Simulation summary

formula & case & theory & remark & result \\
\hline
a-InGaZnO$_{4}$ obtained at a quenching rate of 270 K ps⁻¹ & In atom (with a share of the trapped electrons; neighbours O at 2.20, 2.23 and 2.25 Å; nearest metal Zn at 2.69 Å; 4.03 Å from the defect) at interstitial H (charge -1; as a hydroxyl; nearest metals Zn at 2.5 Å, Ga at 2.8 Å, In at 2.9 Å, Zn at 3.0 Å and Ga at 3.1 Å) & HSE06 ΔSCF on r2SCAN geometries & not checked against measurements; a learned potential made the glass; metals trap two of the electrons, and in HSE06 such forms are almost never as stable as charge +1; includes a lasting rearrangement of the glass; without the cell's charged background, about 0.2 eV higher per unit of positive charge & core-level In 3d binding-energy shift (relative to its element's mean in the defect-free film) -0.28 eV \\
c-indium(III) oxide & oxygen self-interstitial, charge -2, atom: In with 7 O at 2.14 to 2.38 Å, 2.1 Å from the defect & HSE06 ΔSCF on r2SCAN geometries & such values missed their lab check, which had only other elements & core-level In 3d binding-energy shift (relative to the same site in the perfect crystal) -1.02 eV; core-level In 3d binding-energy shift (relative to the mean over In's sites in the perfect crystal) -1.01 eV \\
amorphous In-Ga-Zn oxide (In:Ga:Zn = 3:1:2) & metal with a share of the trapped electrons at an O vacancy holding one H (charge -1; with two electrons trapped on metals) & HSE06 ΔSCF on r2SCAN geometries & not checked against measurements; a learned potential made the glass; without the cell's charged background, about 0.2 eV higher per unit of positive charge; most sites may ionize in a larger cell; some sites include a lasting rearrangement of the glass; most sites are probably less stable than at charge +1 & core-level In 3d binding-energy shift (relative to its element's mean in the defect-free film, mean over 16 sites where that is In) -0.42 eV; core-level In 3d binding-energy shift (relative to its element's mean in the defect-free film, lowest of 16 sites where that is In) -1.41 eV; core-level In 3d binding-energy shift (relative to its element's mean in the defect-free film, highest of 16 sites where that is In) 0.11 eV; core-level In 3d binding-energy shift (relative to its element's mean in the defect-free film, mean over the 6 sites where it's bonded to 3 O) -0.51 eV; core-level In 3d binding-energy shift (relative to its element's mean in the defect-free film, mean over the 4 sites where it's bonded to 4 O) -0.31 eV; core-level In 3d binding-energy shift (relative to its element's mean in the defect-free film, mean over the 4 sites where it's bonded to 5 O) -0.39 eV \\
amorphous In-Zn-O with In:Zn = 1:2 & In atom (with a share of the trapped electrons; neighbours O at 2.24, 2.32, 2.48 and 2.54 Å; H at 2.06 Å; nearest metal In at 2.82 Å; 2.06 Å from the defect) at an O vacancy holding one H (charge -1; as H on metal; the missing O was bonded to 1 In and 2 Zn; nearest metals Zn at 1.8 Å, Zn at 2.0 Å, In at 2.2 Å, In at 3.2 Å and Zn at 3.3 Å) & HSE06 ΔSCF on r2SCAN geometries & not checked against measurements; a learned potential made the glass; it may ionize in a larger cell; metals trap two of the electrons, and in HSE06 such forms are almost never as stable as charge +1; without the cell's charged background, about 0.2 eV higher per unit of positive charge & core-level In 3d binding-energy shift (relative to its element's mean in the defect-free film) -0.08 eV \\